Calculated properties

compound	space group	case	functional	remark	volume per atom [Å³/atom]
Mo7Ti	P4/mmm	biaxially strained by -2% in the (001) plane	r2SCAN+rVV10	-	15
ZnCdMgO3	P-3m1	-	r²SCAN	-	11
AlCoMnTa	F-43m	under 1.5 GPa pressure	WC	-	13
InAlLa2Ba4O2	I4/mmm	-	MACE-MPA-0 (machine-learned potential)	-	30
wurtsalt ZnZrN2	P3m1	+1.5% biaxial strain in the (0001) plane	PET-MAD-S 1.6 (machine-learned potential)	-	13
Ag2Au3	C2/m	under 8 GPa pressure	r2SCAN+rVV10	-	16
SrRa2S3	Immm	-	GGA-PBEsol	-	32
Nb3C2	P-3m1	-	rev-vdW-DF2	-	13
Ti4Co3Cu	Pmmm	-	PET-OMat-S (machine-learned potential)	-	13
Ag5CdSr	I-4m2	-	r2SCAN+D3(BJ)-ATM	-	21
YTiInAl	P4mm	-	MS-B86bl	not the ground state	22
Al2AuLiS4	I-4	-	PET-MAD-S 1.6 (machine-learned potential)	-	20